## amorphous Ga-Zn oxide (Ga:Zn = 1:1), Ga atom (bonded to 4 O; to 5 O without the defect; 2.21 Å from the defect) at an O vacancy (charge 0; the missing O was bonded to 1 Ga and 3 Zn; nearest metals Zn at 1.4 Å, Zn at 1.8 Å, Zn at 2.1 Å, Ga at 2.2 Å and Ga at 3.5 Å)
r2SCAN results
remark: such values missed their lab check; a learned potential made the glass
quadrupole coupling C_Q of ⁷¹Ga: 30.3 MHz
field-gradient asymmetry η: 0.14

## amorphous In-Ga-Zn oxide (In:Ga:Zn = 1:4:1), Ga atom (bonded to 4 O; 2.63 Å from the defect) at interstitial H (charge +1; as a hydroxyl; nearest metals Ga at 2.3 Å, Ga at 2.6 Å, In at 2.7 Å, Zn at 3.0 Å and Ga at 3.2 Å)
r2SCAN results
remark: such values missed their lab check; a learned potential made the glass
quadrupole coupling C_Q of ⁷¹Ga: -25.5 MHz
field-gradient asymmetry η: 0.79

## amorphous In-Ga oxide (In:Ga = 1:5), Ga atom (bonded to 4 O; 2.74 Å from the defect) at interstitial H (charge -1; as H on metal; nearest metals In at 1.7 Å, Ga at 2.3 Å, Ga at 2.7 Å, Ga at 2.9 Å and Ga at 3.0 Å)
LAK on r²SCAN geometries results
remark: such values missed their lab check; a learned potential made the glass; usually not the lowest form at this charge; includes a lasting rearrangement of the glass
quadrupole coupling C_Q of ⁷¹Ga: 11.6 MHz

## amorphous Ga-Zn oxide (Ga:Zn = 5:1), Ga atom (bonded to 4 O; 3.70 Å from the defect) at interstitial H (charge -1; as a hydroxyl; nearest metals Ga at 2.4 Å, Ga at 2.5 Å, Ga at 2.6 Å, Ga at 2.6 Å and Ga at 2.9 Å)
LAK on r²SCAN geometries results
remark: such values missed their lab check; a learned potential made the glass; metals trap two of the electrons; includes a lasting rearrangement of the glass
quadrupole coupling C_Q of ⁷¹Ga: 22.1 MHz

## amorphous In-Ga-Zn oxide (In:Ga:Zn = 2:3:1), Ga atom (bonded to 4 O; 3.32 Å from the defect) at an O vacancy (charge +2; the missing O was bonded to 1 In, 2 Ga and 1 Zn; nearest metals Zn at 2.2 Å, Ga at 2.3 Å, Ga at 2.3 Å, In at 2.5 Å and Ga at 3.3 Å)
HSE06 on r²SCAN geometries results
remark: such values missed their lab check; a learned potential made the glass; includes a lasting rearrangement of the glass; the sign means little, as η is near 1
quadrupole coupling C_Q of ⁷¹Ga: -16.1 MHz

## amorphous mixed oxide of indium, gallium and zinc in the atomic proportions 3:2:1, Ga atom (bonded to 4 O; to 5 O without the defect; 2.42 Å from the defect) at an O vacancy (charge +2; the missing O was bonded to 1 In, 2 Ga and 1 Zn; nearest metals In at 2.3 Å, Ga at 2.3 Å, Ga at 2.4 Å, Zn at 2.9 Å and Ga at 3.0 Å)
HSE06 on r²SCAN geometries results
remark: such values missed their lab check; a learned potential made the glass
quadrupole coupling C_Q of ⁷¹Ga: 34.0 MHz

## amorphous Ga2O3, Ga atom (bonded to 4 O; 3.80 Å from the defect) (the higher in coupling of 2 such) at interstitial H (charge +1; as a hydroxyl; nearest metals Ga at 2.4 Å, Ga at 2.4 Å, Ga at 2.5 Å, Ga at 2.5 Å and Ga at 2.6 Å)
r2SCAN results
remark: such values missed their lab check; a learned potential made the glass
quadrupole coupling C_Q of ⁷¹Ga: 16.9 MHz
field-gradient asymmetry η: 0.40

## amorphous InGaO_x (In/Ga = 1/2), Ga atom (bonded to 4 O; 3.39 Å from the defect) at interstitial H (charge -1; as a hydroxyl; nearest metals Ga at 2.5 Å, Ga at 2.6 Å, In at 2.6 Å, Ga at 2.8 Å and In at 2.8 Å)
r2SCAN results
remark: such values missed their lab check; a learned potential made the glass; metals trap two of the electrons, and in HSE06 such forms are almost never as stable as charge +1; includes a lasting rearrangement of the glass
quadrupole coupling C_Q of ⁷¹Ga: -8.9 MHz
field-gradient asymmetry η: 0.51